{"compound": "LiPd₂Ga", "space_group": "Fm3̄m", "system": "fixed LiPd₂Sn cell", "method": "DFT-PBEsol", "remark": "without LO-TO splitting", "top zone-centre optical mode [cm^-1]": 339}
{"compound": "MgCd₄S₅", "space_group": "I4̄m2", "system": "fixed MgCd₄Se₅ cell", "method": "DFT-PBEsol", "computed E_g (direct) [eV]": 1.030}